Computed values

## tetragonal beryllia (BeO) [P4_2/mnm], C on the O site (CO)
r2SCAN with HSE06 band edges results
ZPL (e⁻ capture at q = 0): 4.77 eV
relaxation energy for electron capture in charge state 0: 1.31 eV
average phonon energy ⟨ħω⟩ for electron trapping at a defect of charge 0: 112 meV
HR factor S, lower limit (e⁻ capture, charge state 0): 11.7
classical nonradiative multiphonon (NMP) barrier for electron capture in charge state 0: 2.29 eV
PL peak position for radiative electron capture by the 0 charge state: 3.46 eV

## NaBC4O8 [Cmcm], (100) surface, ending in O over O and C, from the bulk band edges
r²SCAN results
electron affinity: 3.97 eV

## tetragonal yttrium molybdate (Y2Mo3O12) [P-42_1m], Co on the Mo site (CoMo), site 4e at 0.21 0.71 0.64
r2SCAN with HSE06 band edges results
free-to-bound emission linewidth at 300 K (electron capture in charge state 0): 0.71 eV

## magnesia (MgO), Zn interstitial defect (Zn_i), in the growth that favours it most
r2SCAN with HSE06 band edges results
remark: further charges may be stable
defect formation enthalpy with the Fermi energy at midgap: 7.25 eV

## tetragonal ordered Mg0.25Cd0.25Zn0.5Se [I-42m], In on the Cd site (InCd), in the growth that favours it most
r2SCAN+rVV10 with HSE06 band edges results
remark: further charges may be stable
defect formation enthalpy with the Fermi energy at midgap: -0.15 eV

## hexagonal TaNbInC(10-11) surface [P-6m2], In-terminated, with Ta beneath
r²SCAN results
WF: 4.00 eV

## trigonal SnV2O6(10-12) surface [P-31m], O-terminated, with half a layer of Sn and O beneath
r²SCAN results
WF: 5.15 eV

## monoclinic Ca13Al14 [C2/m], neutral Al-site vacancy (VAl), site 8j at 0.16 0.37 0.58, Al-rich
r²SCAN results
energy of formation: 0.99 eV

## Pb2Ti4O9F2 [C2/m], (110) surface, ending in Pb over O, from the bulk band edges
r²SCAN results
electron affinity: 3.82 eV

## monoclinic La3Y4S8(110) surface [C2/m], terminated by half a layer of La2Y, with 4 S beneath
r²SCAN results
average surface energy: 1.07 J/m2
half the trace of the mean surface stress tensor (tensile positive): 0.3 N/m

## trigonal palladium thiophosphate (Pd3P2S8) [P-3m1], Li interstitial defect (Li_i)
r2SCAN+rVV10 with HSE06 band edges results
remark: further charges may be stable
no. of unpaired electrons for defect charge +1: 0.00
no. of unpaired electrons for defect charge 0: 1

## ScPSe3S [P-1], N on Se's site, site 2i at 0.12 0.54 0.79
HSE06 results
transition level ε(-1/+1) measured from the VBM: 0.61 eV
transition level ε(-1/+1) measured down from the CBM: 1.39 eV

## Ba3Zn6Si4TeO20 [C2/m], (010) surface, ending in Zn over 2 O, from the bulk band edges
HSE06 results
IP: 6.29 eV

## orthorhombic Ba3Al2N4 [Pnna]
r²SCAN results
calculated lowest direct bandgap: 2.12 eV

## monoclinic Ba2Au [C2/m]
r2SCAN+rVV10 results
calculated Eg: 0.00 eV

## tetragonal Zn3MnSe4(110) surface [I-42m], ZnMnSe2-terminated, with Zn2Se2 beneath, from the bulk band edges
HSE06 results
IP: 6.17 eV

## orthorhombic TaNiS5(041) surface [Cmcm], S-terminated, with S, NiS (out of NiS2), TaS, S and S beneath
r2SCAN+rVV10 results
WF: 6.22 eV

## Ni2SbTe2 [P63/mmc]
r2SCAN+rVV10 results
nearest-neighbour bond length d(Ni–Te): 2.55 Å
nearest-neighbour bond length d(Ni–Sb): 2.60 Å

## monoclinic IGZO (InGaZnO4) [P2/m], W on the In site adjacent to a F interstitial defect (W_In–F_i), an ordered alloy
PBE0 results
transition level ε(+1/+2) measured from the VBM: 2.69 eV

## CuAlSeS [I212121], neutral S vacancy, S-rich
r²SCAN results
energy of formation: 3.65 eV

## monoclinic barium hexahydroxocuprate(II) (Ba2Cu(OH)6) [P2_1/c], (010) surface, H-terminated, with half a layer of O4H2 and BaH beneath, from the bulk band edges
HSE06 results
electron affinity: 1.56 eV

## monoclinic C4H2Cl2N4O2 [C2/c], H-site vacancy (VH), site 8f at 0.1 0.07 0.01
HSE06 results
transition level ε(0/+1) measured from the VBM: 2.07 eV
transition level ε(0/+1) measured down from the CBM: 1.43 eV
transition level ε(-1/0) measured from the VBM: 2.11 eV
transition level ε(-1/0) measured down from the CBM: 1.39 eV

## orthorhombic Na2AgAs(110) surface [Cmcm], Na-terminated, with As beneath, from the bulk band edges
r²SCAN results
IP: 3.13 eV

## triclinic antimony thiophosphate (SbPS4) [P-1], N on the S site (NS), site 2i at 0.45 0.08 0.7
r2SCAN+rVV10 with HSE06 band edges results
remark: further charges may be stable
no. of unpaired electrons for defect charge 0: 1
no. of unpaired electrons for defect charge -1: 0.00